DFT results

ZrCr₂AlC₂ [P6₃/mmc] | PET-OMat-S (machine-learned potential) | elastic modulus C44 118.0 GPa | Voigt-Reuss-Hill Poisson ratio ν_VRH 0.208 | polycrystalline P-wave velocity 7.094 km/s | shear sound speed (polycrystalline) 4.308 km/s | Debye temperature from elastic constants 616.8 K
Mg₂InN [R3̄m] | PET-OMat-S (machine-learned potential) | elastic modulus C44 9.46 GPa | Voigt-Reuss-Hill Poisson ratio ν_VRH 0.292 | polycrystalline P-wave velocity 4.912 km/s | shear sound speed (polycrystalline) 2.663 km/s | Debye temperature from elastic constants 342.1 K
CdZrN₂ [P3m1], on the lattice of ZnZrN2 | DFT-r2SCAN | elastic modulus C44 -82.29 GPa
scandium aluminate [R3̄] | MACE-MPA-0 (machine-learned potential) | elastic modulus C44 83.43 GPa | Voigt-Reuss-Hill Poisson ratio ν_VRH 0.244 | polycrystalline P-wave velocity 8.414 km/s | shear sound speed (polycrystalline) 4.898 km/s | Debye temperature from elastic constants 752.9 K [measured: ScAlO3 (Pnma): longitudinal speed of sound 9.25 km/s (polycrystal, bulk density 4.15 g/cm3), transverse speed of sound 4.86 km/s (polycrystal, bulk density 4.15 g/cm3)]
Ti4N3 [R-3m] | GFN1-xTB (tight binding) | elastic modulus C44 90.92 GPa | Voigt-Reuss-Hill Poisson ratio ν_VRH 0.309 | polycrystalline P-wave velocity 8.057 km/s | shear sound speed (polycrystalline) 4.239 km/s | Debye temperature from elastic constants 646.7 K
bct indium | DFT-r2SCAN | elastic modulus C44 2.83 GPa [measured: C44 6.55 GPa (single crystal, 293 K)]
MnZn₂Al₆ [P6̄2c] | SevenNet-l3i5 (machine-learned potential) | elastic modulus C44 27.00 GPa | Voigt-Reuss-Hill Poisson ratio ν_VRH 0.373 | polycrystalline P-wave velocity 5.505 km/s | shear sound speed (polycrystalline) 2.476 km/s | Debye temperature from elastic constants 336.4 K
Hf₄Mo₃ [R3̄m], on the lattice of Nb4Mo3 | SevenNet-0 (machine-learned potential) | elastic modulus C44 12.76 GPa | Voigt-Reuss-Hill Poisson ratio ν_VRH 0.475 | polycrystalline P-wave velocity 3.980 km/s | shear sound speed (polycrystalline) 0.865 km/s | Debye temperature from elastic constants 114.1 K
Zn₇STe₆ [I4̄m2] | Stillinger-Weber (force field) | elastic modulus C44 26.48 GPa | Voigt-Reuss-Hill Poisson ratio ν_VRH 0.330 | polycrystalline P-wave velocity 4.057 km/s | shear sound speed (polycrystalline) 2.044 km/s | Debye temperature from elastic constants 227.3 K
YFeIrSi₂ [I4̄m2] | MACE-MPA-0 (machine-learned potential) | elastic modulus C44 84.16 GPa | Voigt-Reuss-Hill Poisson ratio ν_VRH 0.273 | polycrystalline P-wave velocity 5.729 km/s | shear sound speed (polycrystalline) 3.199 km/s | Debye temperature from elastic constants 421.6 K
Ti₅Pt₄Au [P4/mmm] | PET-OMat-S (machine-learned potential) | elastic modulus C44 93.67 GPa | Voigt-Reuss-Hill Poisson ratio ν_VRH 0.309 | polycrystalline P-wave velocity 4.616 km/s | shear sound speed (polycrystalline) 2.428 km/s | Debye temperature from elastic constants 322.1 K
W₃Ru₂Ni [P4/mmm] | PET-OMat-S (machine-learned potential) | elastic modulus C44 149.8 GPa | Voigt-Reuss-Hill Poisson ratio ν_VRH 0.321 | polycrystalline P-wave velocity 5.176 km/s | shear sound speed (polycrystalline) 2.660 km/s | Debye temperature from elastic constants 363.8 K